DFT results

formula & case & functional & remark & C$_Q$(¹¹B) [MHz] & net spin within the atom's Voronoi cell [electrons] \\
\hline
cubic boron nitride & C replacing N neighboring Si replacing B, charge +1, spin 1/2, about C3v symmetry, nucleus: B with 3 N at 1.56 to 1.58 Å and 1 C at 1.57 Å, 1.57 Å from the atom with the most spin, mean of 3 alike & r2SCAN on HSE06 geometries & probably depends on the cell's size & -1.13 & 0.005 \\